Calculated properties

Within PET-OMat-S (machine-learned potential), Zn$_2$Cu intermetallic in #129 (biaxially strained by -2.4% in the (001) plane) is found to have a strain energy of 1.026 meV atom⁻¹ and a mean in-plane stress σ$_∥$ (positive = tensile) of -0.428 GPa.
Within r²SCAN, CdZn3Te4 in R3m (+4.5% uniaxial strain along [11-20]) is found to have a strain energy of 10.03 meV atom⁻¹ and a uniaxial stress σ (positive in tension) of 2.315 GPa.
Within GFN1-xTB (tight binding), B2PAs in I-42d (+0.8% biaxial strain in the (100) plane) is found to have a strain energy of 1.616 meV atom⁻¹ and a mean in-plane stress σ$_∥$ (positive = tensile) of 2.555 GPa.
Within PET-OMAD-S+D3(BJ) (machine-learned potential), HRhS$_2$ in #31 (biaxially strained by -2% in the (010) plane) is found to have a strain energy of 6.159 meV atom⁻¹ and a mean in-plane stress σ$_∥$ (positive = tensile) of -3.483 GPa.